DFT results

Q: What does r2SCAN+rVV10 give for TaPd2Te3 in #11?
A: The permittivity at 633 nm (ε1) is 9.6 and the permittivity at 633 nm (ε2) is 12.